First-principles data

With DFT-PBEsol, we obtain for Cs2Cu2TiSe4 [P42/mcm] (-3% biaxial strain in (001), no Poisson relaxation) a strain energy of 14.04 meV/atom and an avg. in-plane stress (+ = tension) of -2.869 GPa.
With PET-OMAD-S (machine-learned potential), we obtain for a 2D sheet of BiSbTe3 (+3% in-plane biaxial strain) a strain energy of 10.18 meV/atom and a mean in-plane 2D stress (positive = tensile) of 1.635 N/m.
With rigid-ion Morse (force field), we obtain for MgZnSiO4 [I212121] (+0.5% strain applied along the [010] axis) a strain energy of 0.050 meV/atom and a σ (uniaxial, tension positive) of 0.240 GPa.
With DFT (LDA), we obtain for Ta3WS8 [Imm2] ((010) biaxial strain, ε = +2.4%) a strain energy of 17.66 meV/atom and an avg. in-plane stress (+ = tension) of 6.448 GPa.
With SevenNet-l3i5 (machine-learned potential), we obtain for Co3Pd5Ni2 [P3m1] (+1.5% strain applied along the [11-20] axis) a strain energy of 1.398 meV/atom and a σ (uniaxial, tension positive) of 2.131 GPa.
Calculations on SiO2 [Fd-3m] (+2.4% uniaxial strain along [001], other dimensions held) with DFT-PBE yield a strain energy of 5.563 meV/atom and a σ (uniaxial, tension positive) of 4.341 GPa.
With PBE+D3(BJ), we obtain for ordered WS1.75Se0.25 [Pm] ((001) biaxial strain, ε = -2.4%) a strain energy of 19.98 meV/atom and an avg. in-plane stress (+ = tension) of -7.708 GPa.
With SevenNet-l3i5 (machine-learned potential), we obtain for WMoO6 [I4/mmm] (+1.5% biaxial strain in the (100) plane, other dimensions held) a strain energy of 9.310 meV/atom and an avg. in-plane stress (+ = tension) of 6.689 GPa.
Calculations on Sn4Ge9Si3 [Cm] (-3% biaxial strain in the (100) plane, other dimensions held) with TPSS yield a strain energy of 22.27 meV/atom and an avg. in-plane stress (+ = tension) of -4.967 GPa.
With DFT-PBEsol, we obtain for Ga2Al2SbAs3 [R3m] ((11-20) biaxial strain, ε = +4.5%) a strain energy of 38.63 meV/atom and an avg. in-plane stress (+ = tension) of 5.401 GPa.
Calculations on NbP [I41md] (-1.5% biaxial strain in the (110) plane) with AM05 yield a strain energy of 10.94 meV/atom and an avg. in-plane stress (+ = tension) of -7.563 GPa.
Calculations on InGaAl2AsP2Sb [Pm] (sheared by +0.75% between the [001] and [010] axes) with WC yield a strain energy of 0.120 meV/atom and a tangential stress of 0.208 GPa.
Calculations on HfSi2O6 [C222] (+1% strain applied along the [010] axis) with DFT-PBE yield a strain energy of 0.409 meV/atom and a σ (uniaxial, tension positive) of 0.789 GPa.
With DFT-r2SCAN, we obtain for NaAgSe [P4/nmm] (+1.5% biaxial strain in (001), no Poisson relaxation) a strain energy of 2.551 meV/atom and an avg. in-plane stress (+ = tension) of 1.154 GPa.
With PET-OMat-S (machine-learned potential), we obtain for HfSnS3O [Cm] (+3.6% uniaxial deformation along [010], cell otherwise fixed) a strain energy of 10.78 meV/atom and a σ (uniaxial, tension positive) of 4.298 GPa.
Calculations on Al4Sb3P [P-43m] (+3% uniaxial strain along [111], other dimensions held) with MACE-MPA-0 (machine-learned potential) yield a strain energy of 7.795 meV/atom and a σ (uniaxial, tension positive) of 2.972 GPa.
Calculations on ordered Ga0.5Al0.5P [P3m1] (-2% strain applied along the [11-20] axis) with GFN1-xTB (tight binding) yield a strain energy of 2.924 meV/atom and a σ (uniaxial, tension positive) of -2.182 GPa.
Calculations on a 2D sheet of Sr2CuO2I2 (-0.5% in-plane biaxial strain) with PBE+D3(BJ) yield a strain energy of 0.500 meV/atom and a mean in-plane 2D stress (positive = tensile) of -0.703 N/m.
Calculations on TiTaSi4 [F222] ((001) biaxial strain, ε = -1.5%) with SevenNet-l3i5 (machine-learned potential) yield a strain energy of 5.770 meV/atom and an avg. in-plane stress (+ = tension) of -4.306 GPa.
Calculations on LiBiO3 [R-3c] ((0001) biaxial strain, ε = -2%) with SevenNet-l3i5 (machine-learned potential) yield a strain energy of 5.777 meV/atom and an avg. in-plane stress (+ = tension) of -3.736 GPa.
Calculations on TiSiO4 [P2] (-2.4% uniaxial strain along [010]) with rigid-ion Morse (force field) yield a strain energy of 2.513 meV/atom and a σ (uniaxial, tension positive) of -2.016 GPa.
Calculations on a 2D sheet of C (+2.4% in-plane biaxial strain) with rSCAN yield a strain energy of 36.01 meV/atom and a mean in-plane 2D stress (positive = tensile) of 9.388 N/m.
Calculations on NaSnP [P63mc] ((10-10) biaxial strain, ε = +1%) with DFT-PBE yield a strain energy of 1.034 meV/atom and an avg. in-plane stress (+ = tension) of 0.620 GPa.
Calculations on Ag2Li2Ta3NbO12 [R3] ((0001) biaxial strain, ε = -1.6%) with DFT-PBEsol yield a strain energy of 4.600 meV/atom and an avg. in-plane stress (+ = tension) of -3.793 GPa.
With PET-OMAD-S (machine-learned potential), we obtain for MnP-type PdGe [Pnma] (+2.4% shear strain between [100] and [001]) a strain energy of 2.232 meV/atom and a tangential stress of 1.885 GPa.
With r2SCAN+D3(BJ), we obtain for LiBGeO4 [I-4] ((001) biaxial strain, ε = +1.2%) a strain energy of 1.223 meV/atom and an avg. in-plane stress (+ = tension) of 1.658 GPa.
Calculations on a 2D sheet of AgInI2 (+1.6% uniaxial strain along the shortest lattice vector, other dimensions fixed) with MACE-MPA-0 (machine-learned potential) yield a strain energy of 0.488 meV/atom and an in-plane uniaxial stress (+ tensile, − compressive) of 0.181 N/m.
Calculations on Hf2SnSiO8 [I-4m2] (+2% biaxial strain in (100), no Poisson relaxation) with SevenNet-l3i5 (machine-learned potential) yield a strain energy of 14.21 meV/atom and an avg. in-plane stress (+ = tension) of 8.421 GPa.
With DFT-PBE, we obtain for GaAl3PSbAs2 [Amm2] ((001) biaxial strain, ε = +2.4%) a strain energy of 8.463 meV/atom and an avg. in-plane stress (+ = tension) of 2.257 GPa.
Calculations on BaCl2 [Pnma] ((001) biaxial strain, ε = -3.6%) with DFT-PBEsol yield a strain energy of 13.14 meV/atom and an avg. in-plane stress (+ = tension) of -2.084 GPa.
With GFN1-xTB (tight binding), we obtain for a 2D sheet of ZrS2 (+1.5% in-plane biaxial strain) a strain energy of 5.115 meV/atom and a mean in-plane 2D stress (positive = tensile) of 1.404 N/m.
Calculations on ordered Hf0.25Zr0.75Se2 [C2/m] (sheared by +3.6% between the [100] and [010] axes) with PET-OMat-S (machine-learned potential) yield a strain energy of 6.090 meV/atom and a tangential stress of 2.227 GPa.